| compound | space group | system | theory | remark | effective mass of electrons [m₀] |
|---|---|---|---|---|---|
| Zr2SiGeO8 | Cm, no. 8 | - | DFT-PBEsol | doubtful | 0.82 |
| Ga4P2AsSb | P-42m, no. 111 | - | PBE+D3(BJ) | - | 0.04 |
| KHF2 | I4/mcm | -0.75% uniaxial strain along [100] | DFT-PBE | - | 0.57 |
| Na2SiO3 | Cmc2_1, no. 36 | +2.4% equibiaxial strain in (010) | PBEsol+D3 | - | 0.46 |